Computed values

We ran SevenNet-0 (machine-learned potential) on H1 P1 S5 Zn2 (P$\bar{1}$, No. 2) and found that its heat of formation is -0.41 eV/atom.

When Co5 Mo2 Rh1 (Amm2, No. 38) is calculated with GGA-PBEsol, the average DOS within approximately ±0.2 eV of the Fermi level is 0.787 states/eV per atom, the spin polarization around the Fermi energy is -0.41 % and the maximum site-projected spin moment is 0.483 μB.

We ran HSE06+D3 on C$_{6}$H$_{5}$FN$_{2}$O$_{2}$ (P2$_{1}$/c, No. 14) (remark: doubtful) and found that its m$_{e}$* is 2.96 m0.

We ran M06-SX on Ga1 In3 P2 Sb2 (Cm, No. 8) and found that its calculated lowest direct band-gap energy E$_{dir}$ is 0.346 eV.